an N dangling bond (backed by three Ga) near the interface of SiO2 on the polar faces of GaN (1.0 Å into the GaN from interface 2, the N face, (000-1), of GaN against SiO2, total charge 0, reaction: N• + H2 → N-H + H) was studied in r²SCAN+rVV10 (remark: one path at one site in one model; the reactants have a lower arrangement; the products have a lower arrangement; not checked against measurements), where its energy difference between final and initial states, E_f − Ei equals -0.55 eV. regular Zn-O bond near the a-SiO2/a-InGaZnO4 interface (0.6 Å into the amorphous SiO2 from interface 1, total charge 0, reaction: among the atoms of Zn-O + NH3, a step that breaks In-O, In-O, Zn-O, Zn-O, Zn-O, Si-N and N-H and forms In-O, Zn-N, Zn-O, Zn-N and O-H) was studied in RPBE (remark: one path at one site in one model; may include a change elsewhere in the stack; not checked against measurements), where its energy difference between final and initial states, E_f − Ei equals 2.72 eV. Within HSE06, a Si DB backed by three C atoms near the 4H-SiC(0001)/Al2O3 interface (0.9 Å into the 4H-SiC from interface 1, the Si face, (0001), of 4H-SiC against Al2O3, total charge 0, reaction: Si• + H2 → Si-H + H) (remark: one path at one site in one model; the end was held apart, and is no minimum; this method missed its lab check) is found to have an energy difference between final and initial states, E_f − Ei of 0.26 eV. Within r2SCAN, a silicon dangling bond back-bonded to one oxygen and two germanium atoms near the interface of HfO2/SiO2 on Si0.75Ge0.25(001) biaxially strained to match silicon (0.4 Å into the Si0.75Ge0.25 from interface 4, the lower (001) face of Si0.75Ge0.25 against SiO2, total charge 0, reaction: among the atoms of Si-Cl + H2O, a step that breaks Si-Cl and forms Si-O, Hf-Cl and Cl-H) (remark: one path at one site in one model; the reactants have a lower arrangement; not checked against measurements) is found to have an energy difference between final and initial states, E_f − Ei of -1.07 eV.